First-principles data

DFT (r2SCAN) gives Na5LiBi3 (space group Ama2) a net magnetization of 0.00 μ_B/atom.

DFT (r2SCAN) predicts that Be₂NiTi (space group R-3m, No. 166) has a net magnetization of 0.18 μ_B/atom.

r2SCAN+rVV10 gives Y₂RbSbS₅ (space group P2₁/m, No. 11) a net magnetization of 0.00 μ_B/atom.

vdW-DF3-opt2 gives As2SeS2 (space group Cmc21) a net magnetization of 0.00 μ_B/atom.

r2SCAN+rVV10 predicts that Ag6Ge (space group P63/m) has a net magnetization of 0.00 μ_B/atom.

DFT (r2SCAN) gives CeFe2Si2 (space group I4/mmm) a net magnetization of 1.19 μ_B/atom.

DFT (r2SCAN) gives TlScLi (space group P6₃/mmc, No. 194) a net magnetization of 0.08 μ_B/atom.

PBE0 predicts that SnZnF₆ (space group R-3, No. 148) has a net magnetization of 0.00 μ_B/atom.

DFT (r2SCAN) gives BiCuSrF (space group P4/nmm, No. 129) a net magnetization of 0.00 μ_B/atom.

DFT (r2SCAN) predicts that KCu2F6 (space group I41/amd) has a net magnetization of 0.00 μ_B/atom.

DFT-PBE predicts that ZnCN2 (space group R-3m) has a net magnetization of 0.00 μ_B/atom.

DFT-PBEsol gives V₂PdHgS₄ (space group C2/m, No. 12) a net magnetization of 0.00 μ_B/atom.

r2SCAN+rVV10 predicts that Li₂WO₄·H₂O (space group P2₁, No. 4) has a net magnetization of 0.00 μ_B/atom.

r2SCAN+U+rVV10 predicts that Cr₂O₃F (space group Cc, No. 9) has a net magnetization of 0.83 μ_B/atom.

DFT-PBE gives PtNi (space group R-3m, No. 166) a net magnetization of 0.52 μ_B/atom. In experiments on PtNi (disordered, Fm-3m), the saturation moment per atom is 0.25 μB (disordered, vibrating sample magnetometer).

r2SCAN+U gives La2CoCrO6 (space group P-1) a net magnetization of 0.70 μ_B/atom.

r2SCAN+rVV10 gives BaPdS2 (space group Cmcm) a net magnetization of 0.00 μ_B/atom.

DFT (r2SCAN) gives K₂NiSe₂O₆ (space group R-3m, No. 166) a net magnetization of 0.00 μ_B/atom.

DFT (r2SCAN) gives Co₂KSe₂ (space group I4/mmm, No. 139) (remark: the magnetic order is undecided) a net magnetization of 0.00 μ_B/atom.

DFT (r2SCAN) predicts that Al₈Ni₄Zr (space group I4/mmm, No. 139) has a net magnetization of 0.00 μ_B/atom.

DFT-PBE predicts that AuRbI₂ (space group P6₂22, No. 180) has a net magnetization of 0.00 μ_B/atom.

DFT (r2SCAN) predicts that Ni₂Mn₂MgGe₂ (space group P-4m2, No. 115) has a net magnetization of 1.15 μ_B/atom.

DFT (r2SCAN) gives HgNb₂Ti₄Sb (space group Pmmm, No. 47) a net magnetization of 0.00 μ_B/atom.

DFT-PBE gives GdAsO₄ (space group Cmcm, No. 63) a net magnetization of 0.00 μ_B/atom.